Calculated properties

formula  space group  system  functional  remark  result
ZrO(SO4)  Pnma  -  r²SCAN  -  average volume per atom 16 Å3/atom
Hf2GaSb3  P-4m2, tetragonal  -  PBEsol + spin-orbit coupling  -  relative increase in electrical resistivity with temperature at 300 K 0.35 % per K; resistivity ρ at T = 77 K 6.1 micro-ohm cm; 8 nm wire resistivity at 300 K along the best of three axes 47 micro-ohm cm; current-weighted carrier mean free path ℓ (300 K) 7.2 nm; Drude momentum relaxation time at 300 K 9.8 fs; electronic thermal conductivity from the Wiedemann–Franz law at 300 K 22 W m⁻¹ K⁻¹
MgZnTe2  I-42d  electrons  r2SCAN + spin-orbit coupling  -  (PF/τ)_max (300 K, abs(S) ≥ 100 μV/K) 1.6 ×10¹⁰ W/(m K² s)
B13C2  R-3m, rhombohedral  at 600 K  r²SCAN  metallic, and in good metals electrons carry most of the heat; by r2SCAN, their part is 16 W/(m K) at 300 K; the lattice part leaves out scattering by electrons, so may be too high  lattice thermal conductivity (kL) 39 W m⁻¹ K⁻¹; isotope-pure lattice thermal conductivity (LTC) 42 W m⁻¹ K⁻¹; phonon thermal conductivity for a grain size of 100 nm 23 W m⁻¹ K⁻¹; phonon thermal diffusivity 8.8 mm²/s; CV 4.39 MJ/(m³ K); anharmonic phonon line width in % of frequency (heat-capacity-weighted average) 0.65